With r²SCAN ΔSCF on r²SCAN+rVV10 geometries, we obtain for a C atom (in C9H23HfN3; bonded to 3 H and N; C-N 1.45 Å; one of 2 alike) of the adsorbed product of the step O-Hf(NEtMe)3* + H → O-Hf(NEtMe)2(NMeCHMe)* + H2 (earlier: Hf(NEtMe)4 binds at O-H and loses NEtMe as HNEtMe) on α-cristobalite SiO$_2$(101) slab with single (Q3) silanols at a coverage of 4.9 nm⁻² (areal coverage of 0.61 per square nanometer) (remark: not checked against measurements; the product may have lower forms) a C 1s binding energy shift vs. C bound to 3 H and N in gaseous TEMAH of -0.14 eV, a ΔBE_initial-state(C 1s) vs. C bonded to 3 H and N in Hf(NEtMe)4(g) of 0.29 eV and a final-state term ΔE$_{final}$ of the C 1s binding-energy shift from C with 3 H and one N as nearest neighbours in Hf(NEtMe)4 vapour of -0.43 eV.